First-principles data

HfNiAs₂ (space group C2/m) was studied in r2SCAN+rVV10, where its formation enthalpy equals -0.73 eV/atom.
SrFe₂O₅ (space group R3̄m) was studied in r2SCAN+U, where its formation enthalpy equals -1.83 eV/atom.
SrSc₂SiO₆ (space group P1̄) was studied in DFT-r2SCAN, where its formation enthalpy equals -3.49 eV/atom.
Fe₅Pt₃ (space group I4/mmm) was studied in DFT-r2SCAN, where its formation enthalpy equals -0.23 eV/atom.
Within DFT-r2SCAN, Ag₃B₂ (space group P3̄) is found to have a formation enthalpy of 0.13 eV/atom.
Ta₃MoMn₄ (space group Im3̄m) was studied in DFT-r2SCAN, where its formation enthalpy equals -0.01 eV/atom.
MgCu2-type CeOs₂ was studied in DFT-r2SCAN, where its formation enthalpy equals -0.23 eV/atom.
Within DFT-r2SCAN, Yb₂MoN₄ (space group P2₁2₁2) is found to have a formation enthalpy of -1.08 eV/atom.
Within DFT-r2SCAN, Mg₁₉SbCN₉S₂ (space group P6₃/mmc) is found to have a formation enthalpy of -0.86 eV/atom.
ZnMnSn₂N₄ (space group I4̄) was studied in r2SCAN+rVV10, where its formation enthalpy equals -0.17 eV/atom.
Within DFT-r2SCAN, Cs₃Au₃Bi₂ (space group Cmcm) is found to have a formation enthalpy of -0.48 eV/atom.
Within DFT-r2SCAN, Au2TaF3 (space group C2/m) is found to have a formation enthalpy of -1.99 eV/atom.